Crystal & Symmetry & Case & Functional & Formation energy [eV] \\
\hline
Th2SiGe & Pmc2_1, #26 & neutral thorium vacancy (VTh) (next to 4 Ge and 3 Si), 32 atoms per supercell, pure elements as reference & r²SCAN & 3.47 \\